{"formula": "Cu2Zn2F7", "sg": "C2/m", "xc": "hybrid DFT (HSE06)", "total magnetic moment per atom [Bohr magnetons per atom]": 0.09}
{"formula": "CuCrO2", "sg": "P63/mmc", "case": "+1.5% (0001) biaxial strain", "xc": "DFT (LDA)", "total magnetic moment per atom [Bohr magnetons per atom]": 0.75}